Computed values

compound & space group & system & method & calculated bandgap energy [eV] & lab value \\
\hline
Pd4As & P-421c & (001) surface, 5.7 Å film & DFT (PBEsol) & 0.00 & - \\
tetragonal ZrIr$_2$In & I4/mmm, No. 139 & - & vdW-DF-C09 & 0.00 & - \\
monoclinic Pd$_2$Au$_2$AgCu$_2$ & C2/m, No. 12 & (001) slab, thickness t = 5.9 Å & optB88-vdW & 0.00 & - \\
monoclinic Ta$_3$Nb$_2$W$_5$ & P2/m, No. 10 & (110) slab, thickness t = 4.7 Å & DFT (PBEsol) & 0.00 & - \\
monoclinic Zr$_4$SnSe$_{10}$ & C2/m, No. 12 & freestanding sheet, number of layers: 1 & HSE06+D3 & 1.05 & - \\
trigonal AlSCl & P3m1, No. 156 & freestanding sheet, number of layers: 1 & rev-vdW-DF2 & 3.56 & - \\
cubic Mg$_2$Si & - & (311) slab, thickness t = 5.7 Å & N12 & 0.00 & bulk Mg2Si (antifluorite, Fm-3m): band gap 0.77 eV (0 K) \\
hexagonal Ti$_3$Nb$_3$Ge$_2$Si & P-62m, No. 189 & (10-10) slab, thickness t = 5.9 Å & HSE12s & 0.00 & - \\
Au$_4$AgSn & - & (010) thin film, thickness ≈ 13 Å, indices referred to the ordered cell & HSE06 hybrid DFT & 0.00 & - \\
rhombohedral Hf$_3$N$_4$ & R-3m, No. 166 & (11-20) slab, thickness t = 8.5 Å & DFT (PBEsol) & 0.88 & bulk Hf3N4 (cubic (c-Hf3N4), I-43d): band gap 1.8 eV \\
trigonal Ni$_2$ZnAl$_2$ & P-3m1, No. 164 & (0001) slab, thickness t = 14.6 Å & HSE06 hybrid DFT & 0.00 & - \\
orthorhombic SrAuAg & Pnma, No. 62 & (110) slab, thickness t = 4.0 Å & HSE06 hybrid DFT & 0.00 & - \\
HfNbCN & P3m1 & - & r2SCAN meta-GGA & 0.00 & - \\
tetragonal Sc$_3$Au$_2$Cu & P4/mmm, No. 123 & (110) slab, thickness t = 9.4 Å & DFT (PBEsol) & 0.00 & - \\
tetragonal CaAg$_2$Ga$_2$ & P4/nmm, No. 129 & (100) slab, thickness t = 8.6 Å & r2SCAN meta-GGA & 0.00 & - \\
rhombohedral Li$_4$ZnN$_2$ & R-3m, No. 166 & (11-20) slab, thickness t = 9.0 Å & HSE06 hybrid DFT & 2.26 & - \\